Calculated properties

orthorhombic RuB$_2$ / PW91 (remark: doubtful: it includes the strain energy of another functional's geometry) / E$_{form}$: -0.3 eV per atom